Calculated properties

a substitutional nitrogen impurity (N_O) in amorphous In-Ga-Zn-O of composition In:Ga:Zn = 1:1:2 (at an O site originally bonded to Ga at 1.88 Å, Zn at 2.02 Å, Zn at 2.07 Å, Zn at 2.08 Å) was studied in HSE06 (relaxed in HSE06) (remark: a learned potential made the glass; not checked against measurements, and a related check on crystals missed; one site in one model; may include the glass's own relaxation; includes a lasting rearrangement of the glass), where its trap depth Ec − Et (−/0) equals 1.60 eV, its trap level Et − Ev (−/+) equals 1.03 eV and its trap level Et − Ev (−/0) equals 1.03 eV.